Simulation summary

When MnCoFe₆Pt₂Ni₆ in Cm is calculated with hybrid DFT (HSE06) (remark: doubtful: it includes the strain energy of another functional's geometry), the mixing energy relative to MnFe₃PtNi₃ and CoFe₃PtNi₃ in the Cm structure is -15.56 meV atom⁻¹.